{"compound": "a-InGaZnO4 at a low density of 5.53 g/cm³", "system": "O atom (bonded to 1 In, 1 Ga and 1 Zn; 3.57 Å from the defect) at interstitial H (charge -1; as H on metal; nearest metals Zn at 1.7 Å, Zn at 1.7 Å, Ga at 3.3 Å, Zn at 3.5 Å and In at 3.7 Å)", "method": "LAK on r²SCAN geometries", "remark": "such values missed their lab check; a learned potential made the glass; usually not the lowest form at this charge", "¹⁷O NMR quadrupolar coupling parameter C_Q [MHz]": 5.10}
{"compound": "a-InGaZnO (In:Ga:Zn = 1:1:2)", "system": "O atom (bonded to 2 In, 1 Ga and 1 Zn at 1.86 to 2.23 Å), defect-free quenched configuration #2", "method": "r²SCAN with semicore states", "remark": "such values missed their lab check; a learned potential made the glass", "¹⁷O NMR quadrupolar coupling parameter C_Q [MHz]": 2.86}
{"compound": "a-InGaZnO (In:Ga:Zn = 1:3:2)", "system": "O atom (neighbours Zn at 1.97 Å (which has 4 O), In at 2.06 Å (4 O), In at 2.08 Å (5 O); 2.55 Å from the defect) at interstitial H (charge -1; as H on metal; nearest metals Ga at 1.5 Å, Zn at 2.5 Å, In at 2.5 Å, Ga at 3.0 Å and Zn at 3.4 Å)", "method": "HSE06 on r²SCAN geometries", "remark": "such values missed their lab check; a learned potential made the glass; usually not the lowest form at this charge", "¹⁷O NMR quadrupolar coupling parameter C_Q [MHz]": 5.24, "quadrupolar asymmetry parameter η_Q": 0.23}
{"compound": "amorphous In-Ga-Zn oxide (In:Ga:Zn = 4:2:3)", "system": "O atom (of a hydroxyl; neighbours Ga at 1.89 Å (which has 5 O), Zn at 1.93 Å (4 O); H at 0.995 Å; 0.99 Å from the defect) at interstitial H (charge +1; as a hydroxyl; nearest metals Ga at 2.3 Å, Zn at 2.4 Å, Ga at 2.8 Å, In at 3.1 Å and Zn at 3.2 Å)", "method": "r2SCAN", "remark": "such values missed their lab check; a learned potential made the glass; the sign means little, as η is near 1", "¹⁷O NMR quadrupolar coupling parameter C_Q [MHz]": -5.02, "quadrupolar asymmetry parameter η_Q": 0.89}